Calculated properties

With DFT (r2SCAN), we obtain for antimony substituted for silicon at the (131) twin boundary in C54-structured TiSi2 (Si site, 1.4 Å from GB plane, Γ = 1/(0.73 nm²), axes a < b < c) (remark: not checked against measurements) an impurity segregation energy with respect to a substitutional lattice site in bulk TiSi2 (negative if bound) of 0.26 eV.